First-principles data

[r2SCAN shifted to the HSE06 gap] La3SmN4 in P2/c, #13: long-wavelength refractive index = 3.22, clamped-ion dielectric permittivity ε(∞) = 10.4, optical constant n at 589 nm = 2.69, Δn(λ → ∞) = 0.033, birefringence at 589 nm = 0.062, photon energy hν at the 1 per micron onset of direct absorption = 0.88 eV